Computed values

* Ru(Me-amd)(CO) adsorbed on Al-terminated RuAl(100), Me-amd: N,N'-dimethylacetamidinate: rev-vdW-DF2 (remark: this method missed its lab check) formation energy (reference states: Ru(s), CH4(g), NH3(g), H2O(g), H2(g)) 4.04 eV